{"formula": "orthorhombic LuIn2Ga2N5", "sg": "Imm2, no. 44", "xc": "r²SCAN", "hole effective mass (harmonic mean over directions) [mₑ]": 0.629}
{"formula": "rhombohedral Ba2SrRuS6", "sg": "R-3, no. 148", "xc": "SCAN+rVV10", "remark": "not the ground state", "magnetization M [μB/atom]": 0.40}
{"formula": "rhombohedral BaPdSi2", "sg": "R-3m, no. 166", "xc": "SCAN", "remark": "doubtful: it includes the strain energy of another functional's geometry", "formation energy per atom [eV/atom]": -0.63}
{"formula": "rhombohedral Hf3Te2Se", "sg": "R32, no. 155", "xc": "PET-OMat-S (machine-learned potential)", "mean atomic volume [Å³ per atom]": 22.3}